First-principles data

Rb2HfSi2O7 in P21/m | DFT (r2SCAN) | calculated SOC-corrected minimum direct gap: 5.47 eV
K3BiTa2O9 in P-3m1 | DFT (r2SCAN) | calculated SOC-corrected minimum direct gap: 2.29 eV
Rb2InAcCl6 in P21/c | r²SCAN+rVV10 | calculated SOC-corrected minimum direct gap: 3.80 eV
Rb2PtClF3 in Amm2 | DFT (r2SCAN) | calculated SOC-corrected minimum direct gap: 2.40 eV
Hf2FePdBi2 in I-42d | DFT (r2SCAN) | calculated SOC-corrected minimum direct gap: 0.79 eV
BaSnBr6 in C2/m | r²SCAN+rVV10 | calculated SOC-corrected minimum direct gap: 1.17 eV
LiZrPtAl in F-43m | DFT (r2SCAN) | calculated SOC-corrected minimum direct gap: 1.78 eV
elpasolite Cs2NaBiBr6 | r²SCAN+rVV10 | calculated SOC-corrected minimum direct gap: 2.96 eV